Simulation summary

| formula | space group | system | functional | remark | result | experiment |
|---|---|---|---|---|---|---|
| Sn3PbO4 | - | freestanding sheet, +0.8% uniaxial strain in its plane, at right angles to a shortest lattice vector | PET-MAD-S 1.6 (machine-learned potential) | - | lowest optical phonon at the zone centre (negative if imaginary) 63.36 cm⁻¹ | - |
| WZ InP | - | - | DFT (PBE) | - | lowest optical phonon at the zone centre (negative if imaginary) 53.40 cm⁻¹ | - |
| orthorhombic YIn3N4 | Cmmm | - | DFT-LDA | - | lowest optical phonon at the zone centre (negative if imaginary) 113.9 cm⁻¹ | - |
| tetragonal ordered Ga0.75Al0.25N | P-4m2 | - | DFT (PBEsol) | - | lowest optical phonon at the zone centre (negative if imaginary) 148.2 cm⁻¹ | - |
| orthorhombic HgPb3STe3 | Pmm2 | - | DFT-LDA | - | lowest optical phonon at the zone centre (negative if imaginary) 24.44 cm⁻¹ | - |
| cubic Be4MnZn | F-43m | - | PET-OMat-S (machine-learned potential) | - | lowest optical phonon at the zone centre (negative if imaginary) 200.1 cm⁻¹ | - |
| wurtzite AlN | P63mc | +1% biaxial strain in the (0001) plane, other dimensions held | DFT (PBEsol) | - | lowest optical phonon at the zone centre (negative if imaginary) 238.2 cm⁻¹; mean electronic relative permittivity 4.602 | unstrained AlN (P63mc): electronic permittivity = 4.6 |
| rhombohedral AgCu3O2 | R-3m | - | DFT (PBE) | - | lowest optical phonon at the zone centre (negative if imaginary) 60.91 cm⁻¹ | - |
| B2 ScAl | Pm-3m | -1.2% biaxial strain in the (001) plane | r2SCAN meta-GGA | doubtful: differences from other cells or methods may come from unequal k-meshes, smearings or other settings | lowest optical phonon at the zone centre (negative if imaginary) 295.9 cm⁻¹ | - |
| tetragonal La2BAlO6 | P4/mmm | - | PET-OMat-S (machine-learned potential) | - | lowest optical phonon at the zone centre (negative if imaginary) -739.2 cm⁻¹ | - |
| trigonal ordered Mg0.5Zn0.5O | P3m1 | -1.5% uniaxial strain along [0001] | DFT (PBEsol) | - | lowest optical phonon at the zone centre (negative if imaginary) 133.2 cm⁻¹; mean electronic relative permittivity 3.807 | - |
| tetragonal TlInBi2 | P4/mmm | - | SevenNet-0 (machine-learned potential) | - | lowest optical phonon at the zone centre (negative if imaginary) -31.18 cm⁻¹ | - |
| trigonal ordered Na0.5Li0.5S | P3m1 | - | DFT (PBEsol) | - | lowest optical phonon at the zone centre (negative if imaginary) -48.93 cm⁻¹ | - |
| WN | P63mc | -3.6% biaxial strain in the (0001) plane | DFT (PBEsol) | - | lowest optical phonon at the zone centre (negative if imaginary) 72.83 cm⁻¹ | - |
| FeSe | - | freestanding sheet, -2% uniaxial strain along a shortest lattice vector | DFT-LDA | doubtful | lowest optical phonon at the zone centre (negative if imaginary) 139.1 cm⁻¹ | - |
| hexagonal Ba2H3NSe6 | P-62m | - | DFT (PBE) | - | lowest optical phonon at the zone centre (negative if imaginary) -51.51 cm⁻¹ | - |